At the DFT (PBEsol) level, Ca2AgCuAs2 in P-6m2 shows a formation energy of -0.76 eV atom⁻¹.